DFT results

crystal & symmetry & system & theory & strain normal to the (0001) plane [%] \\
\hline
Al3P2As & P3m1 & -3.6% biaxial strain in the (0001) plane & DFT (PBEsol) & 2.101 \\